Computed values

We ran rev-vdW-DF2 on TaNbN (tantalum niobium nitride) (Cm) and found that its atomic volume is 13 Å3/atom. When Sc₂BiSbSe₆ (Cm) is calculated with LDA, the atomic volume is 24 Å3/atom.